When the reaction NH2NH* → NH2* + NH* on Mo(110) is calculated with rev-vdW-DF2 (remark: this method missed its lab check), the barrier height from the adsorbed reactant to the transition state is 0.45 eV.
We ran optB88-vdW//rev-vdW-DF2 on HCOOH* → HCOO* + H* on EtCp-precovered Ru(0001) (1.9 EtCp/nm²) (lateral cell area: 1.59 nm²) (remark: the same calculation in rev-vdW-DF2 missed its lab check on clean surfaces' barriers) and found that its barrier height from the adsorbed reactant to the transition state is 0.16 eV and its transition-state energy relative to the separately adsorbed products is 1.43 eV.